Computed values

the gas-phase insertion NbF5 + SiH2 → Nb(SiH2F)F4 by ωB97X-D3(BJ) => Nb–F bond distance (reacting bond, first reactant) 1.87 Å, Nb-F Mayer BO (reacting bond, reactant 1) 0.93, Hirshfeld charge of Nb in the first reactant 1.16 e
the product complex of the gas-phase ligand exchange NbF5 + Zn(C2H5)2 → Nb(C2H5)F4 + Zn(C2H5)F, singlet by ωB97X-D3(BJ) => length of the Nb–F bond that is cleaved in the reaction 2.04 Å, Nb-F MBO (bond broken on reaction) 0.52, length of the Zn–C bond that is cleaved in the reaction 4.05 Å, Zn-C MBO (bond broken on reaction) 0.00, Nb–C distance (bond formed in the reaction) 2.12 Å, Mayer bond order for the niobium–carbon bond established in the course of the reaction 1.13
post-reaction complex of the ligand exchange NbF5 + Al(C2H5)3 → Nb(C2H5)F4 + Al(C2H5)2F in the gas phase, spin singlet by ωB97X-D3(BJ) => length of the Nb–F bond that is cleaved in the reaction 2.14 Å, Nb-F MBO (bond broken on reaction) 0.36, length of the Al–C bond that is cleaved in the reaction 4.36 Å, Al-C MBO (bond broken on reaction) 0.00, Nb–C distance (bond formed in the reaction) 2.11 Å, Mayer bond order for the niobium–carbon bond established in the course of the reaction 1.14
reactant complex (RC) for the insertion reaction NbF5 + SiF2 → Nb(SiF3)F4 in the gas phase, spin singlet by ωB97X-D3(BJ) => length of the Nb–F bond that is cleaved in the reaction 2.09 Å, Nb-F MBO (bond broken on reaction) 0.38, Nb–Si distance (bond formed in the reaction) 3.17 Å, Mayer bond order for the niobium–silicon bond established in the course of the reaction 0.06, Si–F distance (bond formed in the reaction) 1.87 Å, Mayer bond order for the silicon–fluorine bond established in the course of the reaction 0.54
gas-phase ligand-exchange reaction NbF5 + TiCl4 → NbClF4 + TiCl3F by ωB97X-D3(BJ) => Nb–F bond distance (reacting bond, first reactant) 1.87 Å, Nb-F Mayer BO (reacting bond, reactant 1) 0.93, Hirshfeld charge of Nb in the first reactant 1.16 e, separation between the Ti and Cl atoms of the second reactant's reacting bond 2.16 Å, Ti-Cl Mayer BO (reacting bond, reactant 2) 1.20, Ti Hirshfeld charge (reactant 2) 0.42 e
gas-phase ligand-exchange reaction NbF5 + AlH(CH3)2 → NbHF4 + Al(CH3)2F by ωB97X-D3(BJ) => Nb–F bond distance (reacting bond, first reactant) 1.87 Å, Nb-F Mayer BO (reacting bond, reactant 1) 0.93, Hirshfeld charge of Nb in the first reactant 1.16 e, separation between the Al and H atoms of the second reactant's reacting bond 1.59 Å, Al-H Mayer BO (reacting bond, reactant 2) 0.94, Al Hirshfeld charge (reactant 2) 0.55 e
gaseous NbF2⁺, triplet, cation of: niobium difluoride by ωB97X-D3(BJ) => centre-to-ligand Nb–F distance 1.818 Å, θ_F-Nb-F 146 degrees
NbF5 + HI → NbF4I + HF protolysis transition state in the gas phase, singlet reaction channel by ωB97X-D3(BJ) => distance between the Nb and F atoms of the bond being broken 2.05 Å, breaking-bond Nb-F MBO 0.52, distance between the H and I atoms of the bond being broken 1.81 Å, breaking-bond H-I MBO 0.59, d(Nb–I) of the forming bond 2.93 Å, forming-bond Nb-I Mayer BO 0.63
gaseous NbFCl3⁻, triplet, anion of: trichlorofluoroniobium by ωB97X-D3(BJ) => niobium–fluorine distance 1.928 Å, centre-to-ligand Nb–Cl distance 2.389 Å, θ_Cl-Nb-Cl 107 degrees, smallest angle subtended at niobium by its chlorine and fluorine neighbours 111 degrees, maximum Cl-Nb-F angle 112 degrees
the transition state of the gas-phase protolysis NbF5 + HN(CH3)2 → Nb(N(CH3)2)F4 + HF, singlet path by ωB97X-D3(BJ) => distance between the Nb and F atoms of the bond being broken 2.46 Å, breaking-bond Nb-F MBO 0.26, distance between the H and N atoms of the bond being broken 2.17 Å, breaking-bond H-N MBO 0.00, d(Nb–N) of the forming bond 1.99 Å, forming-bond Nb-N Mayer BO 0.96